DFT results

Compound, Symmetry, System, Method, Remark, Result
YIn₂BiSeS₃, Pm, -, PET-OMAD-S (machine-learned potential), -, ΔHf -0.9 eV/atom
Co₂Ag₃, R-3m, -, r²SCAN, -, lowest zone-center optical phonon frequency (negative if imaginary) 42.76 cm-1
marcasite iron ditelluride, Pnnm, at 3 GPa, PBEsol, -, density of electronic states g(E) within roughly 0.2 eV on either side of the Fermi level 0.119 states/eV per atom; polycrystalline shear modulus in the Voigt-Reuss-Hill approximation 86.59 GPa; E_Hill 211.2 GPa; νH 0.220; longitudinal acoustic velocity (polycrystalline average) 5.272 km/s; transverse acoustic velocity vT in polycrystalline form 3.160 km/s
1T-VTe2, P-3m1, -1.5% biaxial strain in the (0001) plane, HSE06+D3(BJ), -, lowest zone-center optical phonon frequency (negative if imaginary) 103.4 cm-1
Fe7Al2, P-3m1, +1.2% biaxial strain in the (0001) plane, r2SCAN-L, -, magnetic moment per atom 1.8 μ_B/atom
CsKAgAs, Ama2, -, PBEsol, -, electron effective mass 0.27 m₀
Y₅LiS₈, I-4, -, PBEsol, -, "relative permittivity εr (electronic contribution, averaged over directions) 8.495; direction-averaged n(0) 2.915; refractive index difference ne − no 0.027"
Ac₂NSeI, C2/m, -, PET-MAD-S 1.6 (machine-learned potential), -, volume per atom 31 Å³/atom
CGeSi₃, R3m, -, HSE06, -, calculated energy gap 0.0 eV
Cd₃ZnS₃Te, P3m1, -3% biaxial strain in the (0001) plane, PET-OMat-S (machine-learned potential), without LO-TO splitting, highest Γ-point phonon frequency 310 cm-1
Sr2OPo, P4/nmm, +1.5% shear strain between [001] and [110], RS-DDH, -, calculated energy gap 3.0 eV
CdLa₃O, Pm-3m, -1% uniaxial strain along [110], r²SCAN, -, volume per atom 26 Å³/atom